| formula | symmetry | system | observed | theory | remark | result |
|---|---|---|---|---|---|---|
| LaSbSiO6 | P312, No. 149 | - | - | r²SCAN | - | bulk modulus K 165 GPa |
| HfMoTe2Se2 | P-3m1 | - | - | rev-vdW-DF2 | - | calculated density 7.59 g/cm³; E_compound − E_competing phases 19 meV atom⁻¹; density of states at the Fermi level 0.10 per eV per atom |
| calcite-type aluminium orthoborate | - | - | - | DD-r2SCANH | - | theoretical band gap 10.1 eV |
| Zn3CoS4 | I-42m, No. 121 | - | - | r²SCAN | - | cell volume per atom 19 Å^3/atom |
| Li4Al2Ti5Nb4O25 | Cmc21, No. 36 | - | - | HSE06 | - | theoretical band gap 4.3 eV |
| Zn3HfTaN5 | P21, No. 4 | temperature: 300 | - | HSE06 | - | lattice contribution to the thermal conductivity at 300 K, maximum over all directions (Boltzmann transport, HSE06) 17.51 W/(m·K); orientation-averaged phonon thermal conductivity at 300 K excluding phonon-isotope scattering (BTE with the HSE06 hybrid functional) 17.11 W/(m·K); 4ph share of the total scattering rate of heat-carrying phonons at 300 K (HSE06 phonon BTE) 4.9 %; MFP below which phonons contribute 50% of κ_lat at 300 K (HSE06, BTE) 124.4 nm; κ_lat (a axis, 300 K, HSE06 BTE) 17.49 W/(m·K); bb component of the lattice thermal conductivity tensor at 300 K (BTE with HSE06 force constants) 17.21 W/(m·K) |
| beta-gallium monoselenide | P63/mmc, No. 194 | - | GaSe (P-6m2): size of the birefringence = 0.34; GaSe (phase not stated): refractive index = 3 (at 514 nm, coarsely rounded value) | r2SCAN with independent particles and HSE06's gap, at long wavelengths | - | IPA birefringence Δn(0) in the static limit 0.021; independent-particle refractive index in the long-wavelength limit 2.70 |
| KAcS2(10-14) | R-3m, No. 166 | - | - | r2SCAN+rVV10 | - | surface energy γ 0.5 J m⁻² |
| Ag4MgBeSi2Se8 | P-4, No. 81 | - | - | r²SCAN | - | net magnetic moment μ 0.0 μ_B/atom |
| Mg2CuGa4 | P4/mmm | - | - | r2SCAN, from the optical spectrum | - | Drude plasma frequency 7.77 eV |
| HfSnO4 | Cmmm, No. 65 | temperature: 300 | - | HSE06 | - | lattice contribution to the thermal conductivity at 300 K, maximum over all directions (Boltzmann transport, HSE06) 47.86 W/(m·K); orientation-averaged phonon thermal conductivity at 300 K excluding phonon-isotope scattering (BTE with the HSE06 hybrid functional) 34.44 W/(m·K); 4ph share of the total scattering rate of heat-carrying phonons at 300 K (HSE06 phonon BTE) 3.5 %; MFP below which phonons contribute 50% of κ_lat at 300 K (HSE06, BTE) 77.6 nm; κ_lat (a axis, 300 K, HSE06 BTE) 28.08 W/(m·K); bb component of the lattice thermal conductivity tensor at 300 K (BTE with HSE06 force constants) 25.48 W/(m·K) |
| GeW2O6 | P21/c | - | - | r2SCAN+U | - | cell volume per atom 11 Å^3/atom |
| Pd2Al2O7 | C2/m, No. 12 | - | - | r²SCAN | - | net magnetic moment μ 0.0 μ_B/atom |
| Pt4Ge3SiTe4 | R3, No. 146 | temperature: 300, bands: hse06, carriers: holes, doping: 19 | - | strained cells' levels (r2SCAN, without spin-orbit coupling) | - | deformation potential E_def of the valence band 2.5 eV |
| Ac2Sn2O7 | Fd-3m, No. 227 | carriers: holes | - | HSE06 with spin-orbit coupling where it matters, averaged at 300 K | - | average effective mass of holes with the HSE06 hybrid functional 1.28 m₀ |
| TlCo2Te2 | Cmmm | - | - | r²SCAN | - | maximum on-site magnetic moment 1.95 μ_B; volume magnetization μ0M 0.00 T; Fermi-level spin polarization magnitude 0.00 %; energy by which FM order is favored over the best competing order -41 meV per magnetic atom |
| platinum digermanide (PtGe2) | Pnnm, No. 58 | - | - | r²SCAN | - | bulk modulus K 127 GPa |
| HfMnCo4Al2(112) | P4/mmm, No. 123 | - | - | r²SCAN | - | surface energy γ 2.3 J m⁻² |
| HgZn2Te3 | Imm2, No. 44 | - | - | lattice dynamics at Γ (perturbation theory in HSE06, with r2SCAN's k-mesh correction) | - | lowest optical phonon frequency at Γ 34 1/cm; ω_max(Γ) without LO-TO splitting 177 1/cm |
| Ba4Os6O19 | I23 | - | - | a learned potential, at 300 K with vibrations, on a structure that the potential relaxed and DFT didn't | - | mean atomic volume at T = 300 K from a machine-learned force field with lattice vibrations 14.02 Å^3/atom |
| Ta2W3Si10 | C2/m | (510) surface | - | r²SCAN | - | surface energy γ 2.4 J m⁻² |
| ordered Hf0.5Ti0.5O2 | P2/c, No. 13 | non-spin-polarized | Hf0.5Ti0.5O2 (orthorhombic, Pbcn): optical gap = 3.42 eV (film, annealed, indirect allowed transition, XPS Hf:Ti 0.38:0.62, optical absorption) | r²SCAN | - | theoretical band gap 3.5 eV |
| VRuB2 | Pmc21 | - | - | r²SCAN | the magnetic order is undecided | maximum on-site magnetic moment 0.47 μ_B; volume magnetization μ0M 0.00 T; Fermi-level spin polarization magnitude 0.00 %; energy by which FM order is favored over the best competing order 0.0 meV per magnetic atom |
| Ca5Sm2Rh | R-3m | no spin | - | r²SCAN | - | cell volume per atom 39 Å^3/atom |
| Tl2GeCl6 | Fm-3m, No. 225 | - | - | perturbation theory for phonon-assisted absorption (PBEsol, moved to HSE06's band edges) | - | indirect (phonon-assisted) absorption coefficient slightly above the bandgap 139.2 per cm; phonon-assisted α(ħω = Eg + 0.2 eV, T = 10 K) 26.2 per cm |
| Sc3ON(2-1-13) | R-3, No. 148 | - | - | r²SCAN | - | work function 3.3 eV |
| Rb3TlRe4Te10 | R3 | temperature: 300 | - | r2SCAN+rVV10 | - | r2SCAN-BTE phonon thermal conductivity at 300 K, maximised over all directions 0.20 W/(m·K); isotropic average of the lattice thermal conductivity tensor at 300 K without isotopic disorder (phonon Boltzmann equation, r2SCAN meta-GGA) 0.19 W/(m·K); proportion of heat-carrying phonon scattering due to four-phonon interactions in an r2SCAN BTE calculation at 300 K 21.0 %; phonon mean free path at 50% cumulative lattice thermal conductivity at 300 K (BTE, r2SCAN) 18.0 nm; phononic thermal conductivity κph parallel to the crystallographic a axis at 300 K from the BTE at the r2SCAN level 0.20 W/(m·K); phonon thermal conductivity along b at 300 K from r²SCAN Boltzmann transport calculations 0.20 W/(m·K) |
| Ta4CN3 | P-6m2, No. 187 | - | - | G0W0 from r2SCAN | - | G0W0 electron lifetime at 2 eV 11.9 fs; G0W0 electron inelastic mean free path at 2 eV 6.3 nm; G0W0 electron inelastic mean free path at 5 eV 1.3 nm; G0W0 hole lifetime at 2 eV 4.2 fs; inelastic scattering length of holes at 2 eV in the G0W0 approximation 1.3 nm |
| Th4CSe3(0001) | R-3m, No. 166 | - | - | r²SCAN | - | surface energy γ 1.2 J m⁻² |
| Ta5Nb2 | P6/mmm | (10-12) surface | - | r²SCAN | - | work function 3.9 eV |
| BeAlAsPo | Pmm2 | temperature: 300 | - | Boltzmann equation in PET-MAD, on a structure that the potential relaxed and DFT didn't | - | average lattice thermal conductivity at 300 K from the Boltzmann transport equation with a machine-learned potential 42.01 W/(m·K); phonon thermal conductivity in the direction of highest conductivity at 300 K from Boltzmann transport calculations with an ML potential 52.27 W/(m·K); lowest principal lattice thermal conductivity (LTC) at 300 K from a phonon BTE calculation with a machine learning potential (MLP) 32.54 W/(m·K); ratio of maximum to minimum directional lattice thermal conductivity at 300 K from the Boltzmann transport equation with a machine learning interatomic potential 1.61; κL,avg (300 K, isotopically pure, BTE, MLIP) 42.01 W/(m·K); mode-averaged relative phonon linewidth ⟨Γ/ω⟩ (MLFF + BTE, 300 K) 0.40 % |
| Sr2YN2 | P-3m1 | - | - | r²SCAN | - | G 18 GPa; Young's modulus of elasticity 48 GPa |